Computed values

According to GGA-PBE, the (010) surface of SnPb2Mg3Se6 (C2/m) (6.2 Å film) has a surface energy of 0.52 J/m2.
According to SevenNet-0 (machine-learned potential), the (110) surface of β1-NiZn (P4/mmm) (11.3 Å film) has a surface energy of 1.40 J/m2.